First-principles data

formula, space group, case, functional, density of states within about 0.4 eV of the Fermi level [states/eV per atom]
YScCu₂Ga₂, P3̄m1, "Ta dopant on a Sc site (Ta_Sc), 1 in every 6 substituted", HISS, 0.383